When Zn and W co-doped wurtzite GaN (6.25% and 2.08% of cation sites, respectively) (zero pressure, one Ga44Zn3WN48 SQS, single-domain state) is calculated with HSE06 (remark: not checked against measurements), the e33 piezoelectric coefficient is 0.71 C/m², the e31 piezoelectric coefficient is -0.42 C/m², the e15 piezoelectric coefficient is -0.27 C/m² and the piezoelectric stress constant e31,f of a clamped thin film is -0.60 C/m².
When scandium-doped Hf0.75Zr0.25O2 in the polar Pca2_1 phase, Sc on 6.25% of cation sites with compensating V_O on 1.56% of O sites (fully relaxed, one Hf23Zr7Sc2O63 special quasirandom structure (SQS), single-domain, x_1 along the long axis and x_3 along P, with P referenced to fluorite) is calculated with r²SCAN+rVV10 (remark: not checked against measurements), the e33 piezoelectric coefficient is -1.28 C/m², the e31 piezoelectric coefficient is -1.33 C/m², the e32 piezoelectric coefficient is -1.41 C/m², the e15 piezoelectric coefficient is -0.19 C/m² and the e24 piezoelectric coefficient is 0.64 C/m².